{"formula": "bare GaN(10-10)", "case": "ordered monolayer of the phosphonic acid C11H25O4P (R-PO(OH)2 → RPO3H* + H*, R = 11-hydroxyundecyl, H* on a surface anion), 2.43 molecules per nm², 2 per cell", "xc": "rev-vdW-DF2", "remark": "protons moved, so the layer isn't quite the equation's product", "N_gauche in the tails [per cell]": 3, "average number of bonds formed with the substrate [per molecule]": 2, "average length of the bonds between the molecule's oxygen and surface gallium [Å]": 1.85}
{"formula": "bare TiN(100) surface", "case": "ordered monolayer of the amine C10H6F17N (R-NH2 → RNH2*, R = 1H,1H,2H,2H-perfluorodecyl), Γ = 2.8 molecules nm⁻², 1/cell", "xc": "rev-vdW-DF2", "N_gauche in the tails [per cell]": 0, "average number of bonds formed with the substrate [per molecule]": 1, "bond length between the molecule's anchoring N atom and the substrate Ti [Å]": 2.31}
{"formula": "bare Rh(111)", "case": "ordered monolayer of the phosphonic acid C10H6F17O3P (R-PO(OH)2 → RPO3H* + ½ H2, R = 1H,1H,2H,2H-perfluorodecyl), 2.68 molecules per nm², 1 per cell", "xc": "rev-vdW-DF2", "N_gauche in the tails [per cell]": 0, "average number of bonds formed with the substrate [per molecule]": 2, "average length of the bonds between the molecule's oxygen and surface rhodium [Å]": 2.14}
{"formula": "bare θ-TaN(0001), ending in Ta", "case": "ordered monolayer of the thiol C12H26S (R-SH → RS* + ½ H2, R = dodecyl), Γ = 3.84 molecules nm⁻², 2/cell", "xc": "rev-vdW-DF2", "N_gauche in the tails [per cell]": 0, "average number of bonds formed with the substrate [per molecule]": 3, "average length of the bonds between the molecule's sulfur and surface tantalum [Å]": 2.54}
{"formula": "Ir(111) (clean surface)", "case": "ordered monolayer of the alcohol C18H38O (R-OH → RO* + ½ H2, R = octadecyl), Γ = 5.24 molecules nm⁻², 1/cell", "xc": "rev-vdW-DF2", "N_gauche in the tails [per cell]": 0, "average number of bonds formed with the substrate [per molecule]": 1, "bond length between the molecule's anchoring O atom and the substrate Ir [Å]": 1.98}